Simulation summary

| Formula | Case | Functional | Remark | Segregation energy from a substitutional site in bulk Cu (negative if bound) [eV] |
|---|---|---|---|---|
| Mg at the Σ13 (431)[1̄11] symmetric tilt grain boundary in fcc Cu | solute on the Cu site 1.6 Å away from the interface plane, boundary area of 0.98 nm² per solute atom | DFT (r2SCAN) | this method missed its lab check | -0.54 |
| P segregant at the Ti-terminated Cu(111)/TiN(111) coincidence interface | substituting for Cu 1.1 Å from the interface plane, one solute atom per 0.66 nm², matched at 4:3 surface cells, rotated by 30°, TiN strained by -2.4% and -2.4% | DFT (r2SCAN) | not checked against measurements; an idealized interface, with no sites tried inside the TiN | -0.92 |